Computed values

Within RPBE, Ti segregated to the Σ3(110) twist grain boundary of bcc Mo (area per solute atom of 0.84 nm²) (remark: the same calculation in r2SCAN missed its lab check) is found to have a segregation energy from a substitutional site in bulk Mo (negative if bound) (most stable site) of 0.12 eV.